Computed values

According to r2SCAN meta-GGA, the (10-12) surface of Zr2Co3Ga (P63/mmc) has an E_surf of 1.99 J/m².
According to r2SCAN meta-GGA, the (111) surface of PrAg2In (Fm-3m) has an E_surf of 1.06 J/m².
At the r2SCAN+rVV10 level, AgCuCdSiTe4(101) surface (I-4) shows an E_surf of 0.49 J/m².
According to r2SCAN meta-GGA, CuMnGaS3(106) surface (I-42d) has an E_surf of 0.64 J/m².
According to r2SCAN meta-GGA, YMgCo2Ni2(211) surface (Imm2) has an E_surf of 1.73 J/m².
At the r2SCAN meta-GGA level, the (10-17) surface of Mg2BiN (R-3m) shows an E_surf of 0.63 J/m².
At the r2SCAN meta-GGA level, Er4Ni3Ir(001) surface (Pmm2) (ISPIN = 1) shows an E_surf of 1.03 J/m².
At the r2SCAN+rVV10 level, the (120) surface plane of dimorphite (As4S3) shows an E_surf of 0.17 J/m².
According to r2SCAN meta-GGA, the (001) surface of Ta3Pt4 (I4/mmm) has an E_surf of 2.30 J/m².
At the r2SCAN meta-GGA level, Y3RuO6(21-34) surface (R-3) shows an E_surf of 1.36 J/m².
According to r2SCAN meta-GGA, Sr6MgSn(BO3)6(02-21) surface (R-3) has an E_surf of 1.00 J/m².
According to r2SCAN meta-GGA, Cr2UO6(10-11) surface (P-31m) has an E_surf of 1.43 J/m².
At the r2SCAN meta-GGA level, CaMg3GeN4(010) surface (Cm) shows an E_surf of 1.65 J/m².
At the r2SCAN+U level, NiV2O6(110) surface (P4_2/mnm) (remark: perhaps lowered by a distortion) shows an E_surf of 0.59 J/m².
At the r2SCAN meta-GGA level, Hf7ZrO16(10-1) surface (P1) shows an E_surf of 1.45 J/m².
At the r2SCAN meta-GGA level, SrAl2As2O7(10-11) surface (R32) (remark: may be polar) shows an E_surf of 1.33 J/m².
According to r2SCAN meta-GGA, Rb3PtO4(001) surface (I4/mmm) (remark: may be polar) has an E_surf of 0.54 J/m².
At the r2SCAN meta-GGA level, the (110) surface of L12 FePd3 (Pm-3m) shows an E_surf of 1.86 J/m².
According to r2SCAN meta-GGA, HfZrO(110) surface (P2_1/c) has an E_surf of 2.10 J/m².
According to r2SCAN meta-GGA, TbPt2Cu3(30-31) surface (P6/mmm) has an E_surf of 1.67 J/m².
According to r2SCAN+U, the (100) surface of GaNbI8 (Cmcm) has an E_surf of 0.04 J/m².
According to r2SCAN meta-GGA, ZnTi6N4(0001) surface (P6_3/mmc) has an E_surf of 1.88 J/m².
At the r2SCAN+rVV10 level, the (111) surface of Ba2ZnSe3 (Pnma) shows an E_surf of 0.64 J/m².
According to r2SCAN meta-GGA, ScHf3Zr2(11-22) surface (P-62m) has an E_surf of 1.94 J/m².